DFT results

At the the RPA on the spins' coupling (on r2SCAN+U's orbitals) level, Ni10O9(OH)2 (P-3m1, #164) shows a lead of parallel spins by the RPA of -101 meV per magnetic atom. At the r2SCAN level, the (0001) surface plane of Ti6CrFe5N2 (R-3m, #166) shows a surface energy of 2.25 J/m2. According to r2SCAN, SrCaO2 (P-3m1, #164) (no spin) has a formation energy of -3.07 eV/atom. At the r2SCAN level, Sr2CaY2Fe2Nb2As2N6S (I4/mmm, #139) shows a shear modulus of 52 GPa and a Young's modulus of 131 GPa. At the r2SCAN+rVV10 level, Y2FeS5 (I4/mmm) shows a magnetic moment of 0.00 μB/atom. At the r2SCAN level, In3WN5 (P21, #4) shows a volume of 16.4 Å³/atom. According to r2SCAN+U+rVV10, CrSnF7 (P21/c, #14) has a density of 4.22 g/cm³ and an energy above competing phases of 26 meV/atom. According to HSE06, NaTcO(AsO4) (Pnma, #62) has a calculated least direct gap of 2.92 eV.